When the gas-phase ligand exchange Ir(acac)(CO)2 + SiH(CH3)3 → IrH(CO)2 + Si(CH3)3(OC(CH3)(CHC(CH3)(O))) (acac: acetylacetonate) is calculated with PBE0-D3(BJ)//ωB97X-D3(BJ) (remark: not checked against measurements), the H(TS) − ΣH(isolated starting reactants) at 298 K for step 2 of 2 on the singlet path is 100.9 kJ mol⁻¹. When the gas-phase formation of HfHCl3 and SiHCl3 from HfCl4 and SiH2Cl2 via ligand exchange is calculated with CCSD(T)//ωB97X-D3(BJ) (remark: not checked against measurements; a lower saddle may exist; its basis overbinds saddles with such heavy atoms, so the barrier is probably too low), the H(TS) − ΣH(isolated starting reactants) at 298 K for step 1 of 2 on the singlet path is 100.3 kJ mol⁻¹. We ran CCSD(T)//ωB97X-D3(BJ) on the gas-phase formation of HfHF3 and SiHCl2F from HfF4 and SiH2Cl2 via ligand exchange (remark: not checked against measurements; its basis overbinds saddles with such heavy atoms, so the barrier is probably too low) and found that its H(TS) − ΣH(isolated starting reactants) at 298 K for step 1 of 2 on the singlet path is 63.7 kJ mol⁻¹. We ran CCSD(T)//ωB97X-D3(BJ) on the gas-phase formation of MoClF5 and BCl2F from MoF6 and BCl3 via ligand exchange (remark: not checked against measurements; its basis overbinds saddles with such heavy atoms, so the barrier is probably too low) and found that its H(TS) − ΣH(isolated starting reactants) at 298 K for step 2 of 2 on the singlet path is 39.0 kJ mol⁻¹. When the gas-phase ligand exchange MoF6 + AlI3 → MoF5I + AlFI2 is calculated with ωB97M-V//ωB97X-D3(BJ) (ωB97X-V for some structures) (remark: not checked against measurements), the H(TS) − ΣH(isolated starting reactants) at 298 K for step 1 of 2 on the singlet path is -13.6 kJ mol⁻¹. We ran r²SCAN-D4//ωB97X-D3(BJ) on the homogeneous gas-phase protolytic reaction between WCl5 and N2H4 producing W(NH2NH)Cl4 and HCl (remark: the same calculation in ωB97M-V missed its lab check on activation energies; a lower saddle may exist; a far lower saddle may exist; strong spin-orbit coupling is left out) and found that its transition-state enthalpy at 298 K (relative to the separated reactants, doublet path, step 1 of 2) is -41.9 kJ/mol. When the gas-phase formation of RhH(CO)2 and AlH2(CH2CHCH2) from Rh(CH2CHCH2)(CO)2 and AlH3 via ligand exchange is calculated with PW6B95-D3(BJ)//ωB97X-D3(BJ) (remark: not checked against measurements), the H(TS) − ΣH(isolated starting reactants) at 298 K for step 1 of 2 on the singlet path is -61.5 kJ mol⁻¹. We ran ωB97M-V//ωB97X-D3(BJ) on the gas-phase ligand exchange Ir(C2H4)2Cp + AlH3 → IrH(C2H4)2 + AlH2Cp (remark: not checked against measurements; one step's saddle wasn't found in DFT) and found that its H(TS) − ΣH(isolated starting reactants) at 298 K for step 1 of 2 on the singlet path is 37.9 kJ mol⁻¹. When the gas-phase formation of MoH(O)2Cl and AlH2Cl from MoO2Cl2 and AlH3 via ligand exchange is calculated with CCSD(T)//ωB97X-D3(BJ) (remark: not checked against measurements; its basis overbinds saddles with such heavy atoms, so the barrier is probably too low), the H(TS) − ΣH(isolated starting reactants) at 298 K for step 2 of 2 on the singlet path is -56.6 kJ mol⁻¹. We ran PW6B95-D3(BJ)//ωB97X-D3(BJ) on the gas-phase formation of WHF5 and AlH2F from WF6 and AlH3 via ligand exchange (remark: not checked against measurements) and found that its H(TS) − ΣH(isolated starting reactants) at 298 K for step 2 of 2 on the singlet path is -63.6 kJ mol⁻¹. When the gas-phase formation of In(C2H5)Cl2 and Al(C2H5)2Cl from InCl3 and Al(C2H5)3 via ligand exchange is calculated with PBE0-D3(BJ)//ωB97X-D3(BJ) (remark: not checked against measurements; the saddle lies below the separated products; part of the path wasn't followed, so the barrier may be higher), the enthalpy of activation at 298 K measured from the separated reactants along the singlet path is -120.6 kJ mol⁻¹. We ran r²SCAN-D4//ωB97X-D3(BJ) on the gas-phase formation of RhH(CH2CHCH2)2 and BH2CH2CHCH2 from Rh(CH2CHCH2)3 and BH3 via ligand exchange (remark: not checked against measurements; a lower saddle may exist) and found that its H(TS) − ΣH(isolated starting reactants) at 298 K for step 2 of 2 on the singlet path is -32.1 kJ mol⁻¹.